First-principles data

With harmonic transition-state theory on RPBE//rev-vdW-DF2, we obtain for CH₃CH₂I* → C₂H₅* + I* on EtCp-precovered Mo(110) (2.3 EtCp/nm²) (1.75 nm² cell) (remark: the barrier may be too high, as the path starts above the reactants' lowest state; the barrier may be too low, as DFT didn't follow the whole path) a log₁₀(k_−1/s⁻¹), reverse step, per site with θ = 1 for each reacting adsorbate, T = 300 °C of 0.0.
Calculations on the reaction SiH₂I₂* → SiHI₂* + H* on Si-terminated TaSi₂(101̄2) precovered with 3.9 N(CH₃)₂ per nm² (1.53 nm² cell) with harmonic transition-state theory on RPBE//rev-vdW-DF2 (remark: the surface itself rearranges; the layer rearranges into a higher form than its reference, and a lower one may exist; the barrier may be far too high, as the top wasn't joined to the reactant; no saddle, as the path falls straight to the products) yield a log₁₀(k_−1/s⁻¹), reverse step, per site with θ = 1 for each reacting adsorbate, T = 300 °C of 9.1.
Calculations on the elementary step SiH₃CH₃* → SiH₂CH₃* + H* on the F-precovered (7.6 per nm²) Si-terminated PtSi(011) surface, axes b < a < c (1.58 nm² cell) with harmonic transition-state theory on rev-vdW-DF2 (remark: this method missed its lab check on clean surfaces' barriers; the surface itself rearranges; the layer rearranges into a lower form than its reference; an adsorbed state may be short-lived; the layer has a lower arrangement that the search missed; the saddle has no imaginary mode on a rigid slab; counts from the reactant's rearranged layer; the top may be too high, as its layer is in a higher form than the reactant's; may include a further rebuilding of the surface) yield a log₁₀(k_−1/s⁻¹), reverse step, per site with θ = 1 for each reacting adsorbate, T = 300 °C of 6.0.
Calculations on the reaction Co(iPr-dad)2* → Co(iPr-dad)* + iPr-dad* on Co/Si-terminated CoSi2(110) (iPr-dad: 1,4-diisopropyl-1,4-diazabutadiene) with harmonic transition-state theory on RPBE//rev-vdW-DF2 yield a log₁₀(k_−1/s⁻¹), reverse step, per site with θ = 1 for each reacting adsorbate, T = 300 °C of -23.3 and a log10 of the reactive sticking coefficient at 300 °C of -27.0.
With harmonic transition-state theory on rev-vdW-DF2, we obtain for the reaction cyclo[C(CH2CH2)CHCHCHCH]* + O* → cyclo[C(CH2CH)CHCHCHCH]* + OH* on Ir(100) (remark: this method missed its lab check on barriers) a log₁₀(k_−1/s⁻¹), reverse step, per site with θ = 1 for each reacting adsorbate, T = 300 °C of 3.8.
With harmonic transition-state theory on RPBE//rev-vdW-DF2, we obtain for SiCl₃N(CH₃)₂(a) → SiCl₂N(CH₃)₂(a) + Cl(a) on Ti₅Si₃(0001)-Si/Ti (remark: the program warned about an electronic state; the saddle is mainly another motion than the bond's breaking) a log₁₀(k_−1/s⁻¹), reverse step, per site with θ = 1 for each reacting adsorbate, T = 300 °C of -17.5 and a log10 of the reactive sticking coefficient at 300 °C of -10.1.
Calculations on bond scission in Mo(NH₃)(PF₃)* to give Mo(PF₃)* and NH₃* on a β-Mo₂N(001) slab terminated by Mo and N atoms with harmonic transition-state theory on optB88-vdW//rev-vdW-DF2 (remark: the same calculation in rev-vdW-DF2 missed its lab check on barriers; the program warned about an electronic state) yield a log₁₀(k_−1/s⁻¹), reverse step, per site with θ = 1 for each reacting adsorbate, T = 300 °C of 6.0.
Calculations on hydrogen transfer to the surface (Si₃H₈* → SiH₃SiH₂SiH₂* + H*) on tetragonal WSi₂(112) with Si termination and an initial Si adatom density of 9.6 nm⁻² (1.24 nm² cell) with harmonic transition-state theory on RPBE//rev-vdW-DF2 (remark: the surface itself rearranges) yield a log₁₀(k_−1/s⁻¹), reverse step, per site with θ = 1 for each reacting adsorbate, T = 300 °C of 1.1.
With harmonic transition-state theory on optB88-vdW//rev-vdW-DF2, we obtain for the reaction Cu(hfac)(cod)* + H* → Cu(cod)* + Hhfac* on Al/Cu-terminated η2-CuAl(001) (axes b < c < a) (Hhfac: hexafluoroacetylacetone (enol), cod: 1,5-cyclooctadiene, hfac: hexafluoroacetylacetonate) (remark: the same calculation in rev-vdW-DF2 missed its lab check on barriers; a lower path, on which other bonds change too, may exist; the path's real top is probably higher; probably too high; only an estimate, as no saddle converged) a log₁₀(k_−1/s⁻¹), reverse step, per site with θ = 1 for each reacting adsorbate, T = 300 °C of 1.0.
Calculations on the reaction AlCpI2* → AlI2* + (Cp)* on Al-terminated Ni2Al3(10-11) with harmonic transition-state theory on RPBE//rev-vdW-DF2 yield a log₁₀(k_−1/s⁻¹), reverse step, per site with θ = 1 for each reacting adsorbate, T = 300 °C of 2.2 and a log10 of the reactive sticking coefficient at 300 °C of -0.4.
Calculations on the reaction CFCCHC(CF2)O* → CF2CCHCCF* + O* on Al/Cu-terminated θ-CuAl2(101) with harmonic transition-state theory on optB88-vdW//rev-vdW-DF2 (remark: the same calculation in rev-vdW-DF2 missed its lab check on barriers) yield a log₁₀(k_−1/s⁻¹), reverse step, per site with θ = 1 for each reacting adsorbate, T = 300 °C of -3.7.
Calculations on the reaction Hf(CH3)2* + H* → Hf(CH3)* + CH4* on Si-terminated HfSi(210) (axes b < c < a) with harmonic transition-state theory on optB88-vdW//rev-vdW-DF2 (remark: the same calculation in rev-vdW-DF2 missed its lab check on barriers; the saddle is only one stage's, and another may be higher; DFT didn't follow the whole path) yield a log₁₀(k_−1/s⁻¹), reverse step, per site with θ = 1 for each reacting adsorbate, T = 300 °C of 8.0.
Calculations on the reaction H2O* + O* → 2 OH* on Si-terminated Mo3Si(110) precovered with 11.8 O per nm² (1.35 nm² cell) with harmonic transition-state theory on optB88-vdW//rev-vdW-DF2 (remark: the same calculation in rev-vdW-DF2 missed its lab check on clean surfaces' barriers; the surface itself rearranges; the layer has a lower arrangement that the search missed; the layer rearranges into a higher form than its reference, and a lower one may exist) yield a log₁₀(k_−1/s⁻¹), reverse step, per site with θ = 1 for each reacting adsorbate, T = 300 °C of 0.7.
With harmonic transition-state theory on rev-vdW-DF2, we obtain for the reaction O3* → O2* + O* on Ni(111) (remark: this method missed its lab check on barriers; it probably has a faster way to split; no saddle, as the path falls straight to the products; further bonds break past the saddle) a log₁₀(k_−1/s⁻¹), reverse step, per site with θ = 1 for each reacting adsorbate, T = 300 °C of -8.6.
With harmonic transition-state theory on r2SCAN+rVV10//rev-vdW-DF2, we obtain for the reaction IrCl* → Ir* + Cl* on Al/Ir-terminated IrAl(110) precovered with 6.8 Al(CH3) per nm² (1.02 nm² cell) (remark: the same calculation in rev-vdW-DF2 missed its lab check on clean surfaces' barriers; the layer rearranges into a higher form than its reference, and a lower one may exist; an adsorbed state may be short-lived; only an estimate, as no saddle converged) a log₁₀(k_−1/s⁻¹), reverse step, per site with θ = 1 for each reacting adsorbate, T = 300 °C of 11.0.
Calculations on the elementary step Si₃H₈* → SiH₃SiH₂SiH₂* + H* on NiSi(111) (Ni/Si termination, PF₃ precoverage 2.6 nm⁻²) (1.16 nm² cell) with harmonic transition-state theory on rev-vdW-DF2 (remark: this method missed its lab check on clean surfaces' barriers) yield a log₁₀(k_−1/s⁻¹), reverse step, per site with θ = 1 for each reacting adsorbate, T = 300 °C of 0.8.
Calculations on the reaction Ru(CH2CHCHCH2)(PhEt)* → Ru(cyclo[C(CHCH3)CHCHCHCHCH])(CH2CHCHCH2)* + H* on Ru(0001) (PhEt: ethylbenzene) with harmonic transition-state theory on optB88-vdW//rev-vdW-DF2 (remark: the same calculation in rev-vdW-DF2 missed its lab check on barriers; an adsorbate's ring lies on the surface, and has nearly left its metal; the barrier may be far too high, as the path may not begin at the reactant's lowest pose) yield a log₁₀(k_−1/s⁻¹), reverse step, per site with θ = 1 for each reacting adsorbate, T = 300 °C of -1.0.
With harmonic transition-state theory on rev-vdW-DF2, we obtain for the reaction Rh(C2H4)2(Cp)* → Rh(cyclo[CCHCHCHCH])(C2H4)2* + H* on Al/Rh-terminated RhAl(110) (remark: this method missed its lab check on barriers; an adsorbate's ring lies on the surface, and has nearly left its metal) a log₁₀(k_−1/s⁻¹), reverse step, per site with θ = 1 for each reacting adsorbate, T = 300 °C of -1.1.
Calculations on the reaction Si3H8* → SiH3SiH2* + SiH3* on Si-terminated IrSi(011) (axes b < a < c) precovered with 4.4 PF3 per nm² (1.57 nm² cell) with harmonic transition-state theory on rev-vdW-DF2 (remark: this method missed its lab check on clean surfaces' barriers; the surface itself rearranges; a bond is so stretched that an adsorbate may be little more than its pieces; an adsorbed state may be short-lived; further bonds break past the saddle) yield a log₁₀(k_−1/s⁻¹), reverse step, per site with θ = 1 for each reacting adsorbate, T = 300 °C of -7.0.
Calculations on the reaction Ta(CH3)3(NH2)Cl2* + H* → Ta(CH3)2(NH2)Cl2* + CH4* on N-terminated ε-TaN(10-11) with harmonic transition-state theory on RPBE//rev-vdW-DF2 (remark: a bond is so stretched that an adsorbate may be little more than its pieces; the barrier may be far too high, as the path may not begin at the reactant's lowest pose; the path may not begin at the reactant's pose; no saddle, as the path falls straight to the products) yield a log₁₀(k_−1/s⁻¹), reverse step, per site with θ = 1 for each reacting adsorbate, T = 300 °C of -10.1.
Calculations on the elementary step SiH₃Cl* → SiH₃* + Cl* on CoSi(100) (Co/Si termination, CO precoverage 3.4 nm⁻²) (1.17 nm² cell) with harmonic transition-state theory on optB88-vdW//rev-vdW-DF2 (remark: the same calculation in rev-vdW-DF2 missed its lab check on clean surfaces' barriers; the barrier may be too high, as the path starts above the reactants' lowest state) yield a log₁₀(k_−1/s⁻¹), reverse step, per site with θ = 1 for each reacting adsorbate, T = 300 °C of 7.7 and a decadic logarithm of the reactive sticking coefficient at 300 °C in the absence of blocking by the layer of 0.0.
With harmonic transition-state theory on optB88-vdW//rev-vdW-DF2, we obtain for the O₃* → O₂* + O* step on the (111) facet of Rh precovered with 1.3 hfac per nm² (1.57 nm² cell, hfac: hexafluoroacetylacetonate) (remark: the same calculation in rev-vdW-DF2 missed its lab check on clean surfaces' barriers; no saddle, as the path falls straight to the products; may be too fast, as any rise to the separated fragments isn't counted; a reactant or product has no intact minimum) a log₁₀(k_−1/s⁻¹), reverse step, per site with θ = 1 for each reacting adsorbate, T = 300 °C of -7.7.
With harmonic transition-state theory on RPBE//rev-vdW-DF2, we obtain for the reaction Ni(tmeda)Cl2* → Ni(CH3N(CH2)CH2CH2N(CH3)CH3)Cl2* + H* on Al/Ni-terminated NiAl(110) (tmeda: tetramethylethylenediamine) (remark: may be bound too weakly, as this method favours another spin; the barrier may be too low, as DFT didn't follow the whole path) a log₁₀(k_−1/s⁻¹), reverse step, per site with θ = 1 for each reacting adsorbate, T = 300 °C of 0.2.
With harmonic transition-state theory on r2SCAN+rVV10//rev-vdW-DF2, we obtain for the SiI₃N(C(CH₃)(NCH₃))(CH₃)* → SiI₂N(C(CH₃)(NCH₃))(CH₃)* + I* step on ScSi(010) (Sc/Si termination, axes c < a < b) (remark: the same calculation in rev-vdW-DF2 missed its lab check on barriers; it probably has a faster way to split; no saddle, as the path falls straight to the products; a reactant or product has no intact minimum; further bonds break past the saddle) a log₁₀(k_−1/s⁻¹), reverse step, per site with θ = 1 for each reacting adsorbate, T = 300 °C of -12.2.
Calculations on the dissociation of adsorbed CoCl₂ into adsorbed CoCl and Cl on Al/Co-terminated CoAl(110) with 14.3 preadsorbed Al atoms per nm² (0.91 nm² cell) with harmonic transition-state theory on optB88-vdW//rev-vdW-DF2 (remark: the same calculation in rev-vdW-DF2 missed its lab check on clean surfaces' barriers; the surface itself rearranges; an adsorbed state may be short-lived) yield a log₁₀(k_−1/s⁻¹), reverse step, per site with θ = 1 for each reacting adsorbate, T = 300 °C of 9.2.